Simulation summary

WC gives ZnHg$_2$MgTe$_4$ [No. 160] a calculated electronic band gap of 0.47 eV.
LDA predicts that CsBrF$_6$ [No. 166] has a K$_0$ of 28 GPa.
PBE0@PBE predicts that AlGa$_2$InAs$_4$ [No. 6] (uniaxial [100] strain of -0.75%) has a calculated electronic band gap of 1.67 eV.
rev-vdW-DF2 gives Pd$_3$Ni$_2$Co [No. 155] (remark: doubtful: it includes the strain energy of another functional's geometry) an E$_f$ of 0.10 eV per atom.
PET-MAD-S 1.6 (machine-learned potential) predicts that Ag2LiSbCl6 [No. 146] has a cell volume per atom of 24.0 Å3/atom.
WC predicts that Co$_3$Nb$_2$Si [No. 194] (remark: doubtful: it includes the strain energy of another functional's geometry) has an E$_f$ of -0.49 eV per atom.
HSE06 gives BiNa$_2$LaS$_4$ [No. 2] (uniaxial [001] strain of -1%) a calculated direct band gap of 3.410 eV.
GW (G0W0@HSE06) predicts that Ag$_2$O$_3$ [No. 43] (ε$_{biax}$ = -2% in the (100) plane) has a calculated direct band gap of 2.050 eV.
PET-OMat-S (machine-learned potential) predicts that Be$_3$MgTe$_4$ [No. 215] has an E$_f$ of -0.44 eV per atom.
HLE17 gives Pd$_2$Rb$_3$CsH$_8$ [No. 81] (pressurized to 1 GPa) a conduction-band effective mass of 1.17 mₑ.
HSE06 gives InNiF6 [R-3] (spins alternating (10-10) planes) a magnetic moment per atom of 0.00 Bohr magnetons per atom.
PBEsol+DMFT gives GaRuCl$_6$ [No. 148] ((0001)-plane biaxial strain: +3%, cell clamped out of plane) a largest screened d-shell local moment in the paramagnetic phase of 0.913 μ_B and a largest equal-time local magnetic moment of any d shell of 1.473 μ_B.
SOGGA gives Ag$_2$SbOF$_5$ [No. 44] a cell volume per atom of 18.7 Å3/atom.
PET-OMat-S (machine-learned potential) gives WLuO$_4$ [No. 15] a cell volume per atom of 12.1 Å3/atom.
PBEsol gives NbK$_3$O$_4$ [No. 121] a frequency of the lowest Γ-point optical mode (negative values denote imaginary frequencies) of 85.63 cm^-1, an average electronic part of the relative permittivity of 2.563, a zero-frequency electronic refractive index (directional average) of 1.601 and a birefringence (n$_e$ − n$_o$) of 0.001.
PBEsol predicts that BiSnCu$_2$Au$_2$ [No. 63] has a cell volume per atom of 18.7 Å3/atom.